First-principles data

With vdW-DF-C09, we obtain for CoLaSi2 (Cmcm, no. 63) a density of states within about 0.2 eV of the Fermi energy of 0.595 states/eV per atom, a spin polarisation in the vicinity of the Fermi level of 19.32 % and a largest single-site spin moment (m_max) of 0.374 Bohr magnetons.

Calculations on Zn4AuBa5 (P4/mmm, no. 123) (-0.75% uniaxial strain along [100]) with r2SCAN meta-GGA yield a density of states within about 0.2 eV of the Fermi energy of 0.855 states/eV per atom, an energy difference ΔE with respect to the unstrained lattice of 0.186 meV atom⁻¹ and an axial stress under uniaxial loading (tensile positive) of -0.290 GPa.

Calculations on Pt3Cu5 (I-4m2) with DFT (PBEsol) yield a density of states within about 0.2 eV of the Fermi energy of 0.545 states/eV per atom.

Calculations on Pd4MnSc5 (P4/mmm, no. 123) with LDA (VWN) yield a density of states within about 0.2 eV of the Fermi energy of 0.912 states/eV per atom, a spin polarisation in the vicinity of the Fermi level of -18.78 % and a largest single-site spin moment (m_max) of 2.811 Bohr magnetons.

Calculations on MgSe2 (P6_3/mmc, no. 194) with r2SCAN meta-GGA (remark: doubtful: the cell's symmetry or starting geometry may have kept it from a lower structure) yield a density of states within about 0.2 eV of the Fermi energy of 0.592 states/eV per atom.

With r2SCAN meta-GGA, we obtain for YZn2Tl (Cmcm) a density of states within about 0.2 eV of the Fermi energy of 0.338 states/eV per atom.

Calculations on VRh8 (I4/mmm) (at 3 GPa) with TASK yield a density of states within about 0.2 eV of the Fermi energy of 0.967 states/eV per atom.

Calculations on In4SeS2 (R-3m, no. 166) with HSE06 hybrid DFT (remark: doubtful) yield a density of states within about 0.2 eV of the Fermi energy of 0.327 states/eV per atom.

Calculations on body-centered cubic elemental silicon (Im-3m, no. 229) with WC yield a density of states within about 0.2 eV of the Fermi energy of 0.447 states/eV per atom and an average Fermi velocity of 18.18 10⁵ m/s.

Calculations on Al3Cu3MoNb (Pmm2, no. 25) (+2.4% uniaxial strain along [001], other dimensions held) with OFR2 yield a density of states within about 0.2 eV of the Fermi energy of 0.587 states/eV per atom.

With PBEsol+U, we obtain for rutile-type copper difluoride (P4_2/mnm, no. 136) a density of states within about 0.2 eV of the Fermi energy of 0.518 states/eV per atom.

Calculations on SbTe2 (C2/m, no. 12) (on the lattice of AsTe2) with r2SCAN meta-GGA yield a density of states within about 0.2 eV of the Fermi energy of 0.429 states/eV per atom.